First-principles data

Q: What does r2SCAN meta-GGA give for LaSc₂Fe₉ (R-3m) (remark: metallic, and in good metals electrons carry most of the heat)?
A: The Pugh ratio (K/G) is 2.06, the longitudinal sound velocity v_L is 5.31 km/s, the shear-wave speed c_s is 2.88 km/s, the Debye sound velocity v_D is 3.22 km/s, the Debye temperature θ_D is 388 K and the κ_ph,min is 1.0 W/mK.

Q: What does r2SCAN meta-GGA give for PdPtAuZn (F-43m)?
A: The CIE 1976 lightness is 81, the a* value is -1, the CIELAB b* (+ yellow, − blue) is 3 and the C* value in CIELAB color space is 3.